According to transition-state theory on r2SCAN+rVV10, the reaction O-H* + MoO2Br2 → O-MoO2Br* + HBr on amorphous MoO₃ with an OH density of 4.1 nm⁻², as a model of native Mo oxide (1.46 nm² surface unit cell, gas-phase pressure of 10 Pa) (remark: this method missed its lab check on sticking probabilities; an upper limit; from a constrained structure, not a true saddle; one patch of a glass that a learned potential made; with estimated vibrations) has an Arrhenius activation energy of the reaction from the adsorbed state at 250 °C of 0.98 eV, a log10(ν / s⁻¹) of the reaction out of the adsorbed state at 250 °C of 12.8, a base-10 logarithm of the unimolecular rate constant from the adsorbed state in s⁻¹ at 250 °C of 3.4 and a log10 of the reactive uptake coefficient at 250 °C of -6.1. According to detailed balance with unit sticking on optB88-vdW//rev-vdW-DF2, cyclo-CH₂CH₂CH₂CH₂CH₂CH₂ adsorbed on Ni(111) (remark: the same calculation in rev-vdW-DF2 missed its lab check on binding energies) has a lg(k_des/s⁻¹) at T = 200 °C of 7.7, a lg(k_des/s⁻¹) at T = 300 °C of 9.0 and a lg(k_des/s⁻¹) at T = 400 °C of 9.9. According to harmonic transition-state theory on RPBE//rev-vdW-DF2, the reaction Ru(dmpd)* → Ru(CH3C(CH)CHC(CH2)CH3)* + H* on Ru(0001) (dmpd: 2,4-dimethylpentadienyl) has a log10 k_f(200 °C) in s⁻¹ of 7.2, a log10 k_f(300 °C) in s⁻¹ of 8.3, a log10 k_f(400 °C) in s⁻¹ of 9.0 and a log10 k_b (s⁻¹ per site, unit coverages) at 300 °C of 5.6. At the optB88-vdW//rev-vdW-DF2 level, the reaction Ru(dmbd)(CO)3* → Ru(CH3C(CH)C(CH2)CH3)(CO)3* + H* on Ru/Si-terminated CsCl-type RuSi(110) precovered with 1.2 dmbd per nm² (1.7 nm² cell, dmbd: 2,3-dimethylbutadiene) (remark: the same calculation in rev-vdW-DF2 missed its lab check on clean surfaces' barriers) shows an intrinsic activation energy of the surface step, from the adsorbed reactant of 1.25 eV, a transition-state level on the energy profile, with the gas-phase reactant as zero of 0.28 eV and a change in transition-state energy from the clean surface, with both energies relative to the gas of 0.06 eV.